crystal  symmetry  method  largest principal value of Z*(Ti) [e]
Cu2Ti3O8  C2/m  derived from Berry phases for the Born charges (r²SCAN+U)  7.29